1. reaction Ni(acac)2(g) + 4/3 Al(CH3)3(g) → Ni(s) + 4/3 Al(acac)(CH3)2(g) + 2/3 CH3C(CH2)OH(g) + 7/6 C2H4(g) + 1/3 CO2(g), acac: acetylacetonate: CCSD(T) with measured sublimation enthalpies Δ$_r$H(298 K) -2.02 eV